First-principles data

At the r2SCAN+rVV10 level, the band of the scissor of NH2 bonded to Si (one mode per cell) at the reacting site after the step NH3(g) → NH2* + H* (at two bonded surface atoms (bare Si and bare Si)) on Si(110) slab with H atoms on the remaining surface sites (computational cell 1.3 nm² in area) (remark: not checked against measurements; this method's intensities are noisy on Si and Ge, and weak ones by twofold or more; the product may have lower forms) shows an infrared intensity (per cell, field normal to the surface) of 8.1 km/mol. According to PBEsol, the band of the wag of NH2 bonded to Al (mixed with the torsion of NH2 bonded to Al; motion of the slab's own bonds; the 3rd highest in wavenumber of 3 such; 6 modes per cell) on AlN(0001), with NH2 on three in four of the top Al atoms and NH3 on the rest (1.0 nm² cell) (remark: not checked against measurements; the slab has an unscreened polarization field) has an infrared intensity (per cell, field normal to the surface) of 3.0 km/mol. At the rev-vdW-DF2 level, the band of the bend of OH bonded to three Hf (mixed with the bend of OH bonded to two Hf; antisymmetric Hf-O stretch of O bonded to three Hf; the lower in wavenumber of 2 such; one mode per cell) at the reacting site after the step O-H* + HfCl4 → O-HfCl3* + HCl on hydroxylated monoclinic HfO2(001), with 7.6 bridging OH per nm² (1.1 nm² cell) (remark: not checked against measurements; the product may have lower forms; less sure, as it couples to atoms that were held) shows an infrared intensity (per cell, field normal to the surface) of 0.0 km/mol. At the PBEsol level, the band of the Mo-O stretch of OH bonded to Mo (one mode per cell) at the reacting site after the step O-MoCl4* + H2O + H2O → O-MoCl3(OH)* + HCl + H2O (earlier: MoCl5 binds at O-H and loses Cl as HCl) on α-cristobalite SiO2(101) with 4.9 single silanols per nm² (1.6 nm² cell) (remark: not checked against measurements; the product may have lower forms) shows an infrared intensity (per cell, field normal to the surface) of 3.1 km/mol. At the r2SCAN+rVV10 level, the band of the bend of OH bonded to two Al (the highest in wavenumber of 4 such; one mode per cell) at the reacting site after the step O-H* + O-MoF5* → (O)2MoF4* + HF (earlier: MoF6 binds at O-H and loses F as HF) on hydroxylated alpha-Al₂O₃ (0001) carrying 15.3 × 10¹⁴ bridging OH/cm² (computational cell 1.4 nm² in area) (remark: not checked against measurements; the product may have lower forms) shows an infrared intensity (per cell, field normal to the surface) of 0.3 km/mol. At the rev-vdW-DF2 level, the band of the N-H stretch of weakly hydrogen-bonded NH bonded to two Si (one mode per cell) at the reacting site before the step N-H* + Hf(NEtMe)4 → N-Hf(NEtMe)3* + HNEtMe on (0001) surface of β-Si₃N₄ bearing 6.0 NH₂ and 6.0 NH per square nanometer (computational cell 1.5 nm² in area) (remark: not checked against measurements) shows an infrared intensity (per cell, field normal to the surface) of 12 km/mol. At the PBEsol level, the band of the bend of OH bonded to two Ga (mixed with the bend of OH bonded to Ga; the 5th highest in wavenumber of 6 such; 5 modes per cell) on hydroxylated β-Ga₂O₃(010) surface with 5.8 terminal and 5.8 bridging OH groups per nm² (computational cell 1.4 nm² in area) (remark: not checked against measurements) shows an infrared intensity (per cell, field normal to the surface) of 51 km/mol. According to PBEsol, the band of the bend of OH bonded to two In (one mode per cell) at the reacting site before the step O-H* + HfCl4 → O-HfCl3* + HCl on hydroxylated (111) surface of bixbyite In₂O₃ with a bridging OH density of 3.4 nm⁻² (computational cell 1.8 nm² in area) (remark: not checked against measurements; rough, from few k-points) has an infrared intensity (per cell, summed over both in-plane directions) of 51 km/mol. According to PBEsol, the band of the Si-Si stretch of SiH3 bonded to Si (mixed with the motion of the slab's own bonds; one mode per cell) at the reacting site after the step SiH4(g) → SiH3* + H* (at the two atoms of one dimer (bare Si and bare Si)) on clean Si0.75Ge0.25(001)-2×1 (computational cell 2.4 nm² in area) (remark: not checked against measurements; the product may have lower forms; rough, from few k-points) has an infrared intensity (per cell, summed over both in-plane directions) of 0.2 km/mol. According to rev-vdW-DF2, the band of the up-and-down vibration of H bonded to three Ru (2 modes per cell) at the reacting site after the step H2 → H* + H* (H2 dissociates at a bond to H) on bare ruthenium (0001) substrate (computational cell 1.0 nm² in area) (remark: not checked against measurements; the product may have lower forms) has an infrared intensity (per cell, field normal to the surface) of 0.3 km/mol. According to PBEsol, the band of the Ge-H stretch of GeH3 bonded to Si (one mode per cell) at the reacting site after the step GeH4(g) → GeH3* + H* (at the two atoms of one dimer (bare Si and bare Si)) on clean Si0.25Ge0.75(001)-2×1 (computational cell 2.5 nm² in area) (remark: not checked against measurements; the product may have lower forms) has an infrared intensity (per cell, field normal to the surface) of 4.9 km/mol. At the PBEsol level, the band of the rock of CH2 bonded to C and S (mixed with the rock of CH3 bonded to C; one mode per cell) at the reacting site after the step EtSH → SEt* + H* (EtSH dissociates at a bond to H) on bare cobalt (0001) substrate (computational cell 0.8 nm² in area) (remark: not checked against measurements; the product may have lower forms) shows an infrared intensity (per cell, field normal to the surface) of 0.1 km/mol. At the PBEsol level, the band of the Si-H stretch of SiH bonded to three C (12 modes per cell) on 4H-SiC(0001) with one Si–H bond at every outermost Si atom (computational cell 1.0 nm² in area) (remark: not checked against measurements; rough, from few k-points) shows an infrared intensity (per cell, summed over both in-plane directions) of 0.0 km/mol. According to rev-vdW-DF2, the band of the symmetric Si-C stretch of CH3 bonded to Si (one mode per cell) at the reacting site after the step Si-H* + SiMe3(NMe2) → Si-SiMe3* + HNMe2 on H-saturated Si₀.₅Ge₀.₅(100)-(2×1) with one H per dimerized surface atom (computational cell 1.2 nm² in area) (remark: not checked against measurements; one random arrangement of the alloy; the product may have lower forms) has an infrared intensity (per cell, field normal to the surface) of 4.5 km/mol.